Calculated properties

compound & symmetry & theory & average DOS within approximately ±0.2 eV of the Fermi level [states/eV per atom] \\
\hline
Sc3CuPt & P2/m, #10 & SCAN & 0.776 \\